Calculated properties

When Ga2Al4O9 (space group P-3c1) is calculated with DFT (r2SCAN), the Ga RMS displacement per axis at 298 K is 0.055 Å, the Al RMS displacement per axis at 298 K is 0.055 Å and the O RMS displacement per axis at 298 K is 0.059 Å.